Simulation summary

We ran r2SCAN on La on Cu's site in amorphous Cu50Ta50 (mean over sites) (remark: not checked against measurements; a learned potential made the glass; some hops differ from the host atom's; only 2 sites gave a value; sites were chosen for an easy hop of the host's atom) and found that its binding energy to a neighbouring Cu vacancy (positive if they attract) is 1.11 eV.
We ran RPBE on r2SCAN geometries on In on Cu's site in amorphous Cu50Zr50 (mean over sites) (remark: not checked against measurements; a learned potential made the glass; only 1 site gave a value; sites were chosen for an easy hop of the host's atom) and found that its binding energy to a neighbouring Cu vacancy (positive if they attract) is 0.55 eV.